With r2SCAN+rVV10, we obtain for a loss peak (mostly the Si-H stretch of SiH bonded to three Si) in the infrared difference spectrum (after less before, reacting groups only, field normal to the surface, 20 cm-1 line width) of the step Si-H* + Si(nPr)(OMe)3 → Si-Si(nPr)(OMe)2* + MeOH on Si(100)-(2×1), with one H on each dimer atom (1.2 nm² cell) (remark: the product may have lower forms) a wave number (harmonic) of 2156 1/cm.